formula & space group & case & functional & remark & isotropic ¹¹⁹Sn hyperfine coupling a [MHz] & axial ¹¹⁹Sn hyperfine coupling b (A∥ = a + 2b) [MHz] \\
\hline
rutile SnO$_{2}$ & - & cobalt dopant on a tin site, charge 0, spin 1/2, about D2h symmetry, nucleus: Sn with 6 O at 2.06 to 2.09 Å, 3.68 Å from the atom with the most spin, mean of 4 alike & PBEsol on HSE06 geometries & the isotropic part lacks core polarization & 0.44 & -0.25 \\
monoclinic HfO$_{2}$ & P2$_{1}$/c, No. 14 & niobium dopant on a hafnium site complexed with a tin dopant on a hafnium site, charge -2, spin 1/2, about C1 symmetry, nucleus: Sn with 3 O at 2.15 to 2.25 Å, part of the defect, 3.22 Å from the atom with the most spin & HSE06 & the isotropic part lacks core polarization & 200 & -1.70 \\
cubic In$_{2}$O$_{3}$ & - & tin dopant on an indium site complexed with a zinc dopant on an indium site, charge +1, spin 1/2, on the In site with 6 O at a mean 2.19 Å and the In site with 6 O at a mean 2.19 Å, about C1 symmetry, nucleus: Sn with 6 O at 2.06 to 2.14 Å, part of the defect, 5.67 Å from the atom with the most spin & PBEsol on HSE06 geometries & a lower, rearranged state exists; the isotropic part lacks core polarization & 11.2 & -0.01 \\